Compound; Space group; System; Method; WF [eV]
(101) tetragonal Al8Fe4Er surface; I4/mmm, No. 139; outermost layer Al, subsurface Al and Fe2Al2; r²SCAN; 4.2
(001) tetragonal Ga4Sr surface; I4/mmm, No. 139; outermost layer Sr, subsurface Ga; r²SCAN; 2.3
(010) monoclinic UEuI6 surface; C2/c, No. 15; outermost layer 2 I, subsurface EuUI4; r2SCAN+rVV10; 5.5
(100) tetragonal InMn2Ti3 surface; P4/mmm, No. 123; outermost layer half a plane of Ti, subsurface Mn2In; r²SCAN; 3.5
(001) orthorhombic Sn2Mn3 surface; Pnma, No. 62; outermost layer Sn, subsurface Mn; r²SCAN; 4.2
(001) tetragonal IrRu2Nb surface; P4/mmm, No. 123; outermost layer 2 Ru, subsurface NbIr; r²SCAN; 4.5
(100) A15 PtMo3 surface; Pm-3n, No. 223; outermost layer Mo, subsurface Mo2Pt; r²SCAN; 4.1
(110) Cu3Au-type Pt3Mn surface; -; outermost layer half a plane of MnPt, subsurface 2 Pt; r²SCAN; 4.8
(0001) hexagonal Ga4Ti5 surface; P63/mcm, No. 193; outermost layer Ti3Ga3, subsurface Ti2Ga; r²SCAN; 4.2
(100) tetragonal InAg8 surface; I4/mmm, No. 139; outermost layer Ag2In, subsurface 3 Ag; r²SCAN; 4.2
Ti3P; P42/n; (100) surface, ending in Ti over P and Ti; r²SCAN; 3.5
(001) orthorhombic Pd5Y3 surface; Cmcm, No. 63; outermost layer YPd3, subsurface Pd; r²SCAN; 3.6
(001) tetragonal GaIr2LaSi surface; P4/nmm, No. 129; outermost layer Si, subsurface 2 Ir; r²SCAN; 4.9
(110) filled skutterudite SnCo4Sb12 surface; -; outermost layer Sb, subsurface 2 Sb; r²SCAN; 4.7
Pr2Co2I; P63/mmc; (10-10) surface, ending in Co2I over 4 Pr; r2SCAN+rVV10; 3.4
(100) cubic perovskite NbSrO3 surface; -; outermost layer half a plane of SrO, subsurface NbO2; r²SCAN; 2.5